| Formula | Symmetry | Theory | Result |
|---|---|---|---|
| tetragonal FeVMg$_6$O$_8$ | No. 123 | DFT-LDA | average DOS within approximately ±0.4 eV of the Fermi level 0.295 states/eV per atom; spin polarization near the Fermi level -14.82 %; largest local magnetic moment (spin contribution) 3.301 μB |
| monoclinic Mn$_2$V$_6$Zr | No. 12 | DFT-LDA | average DOS within approximately ±0.4 eV of the Fermi level 1.086 states/eV per atom |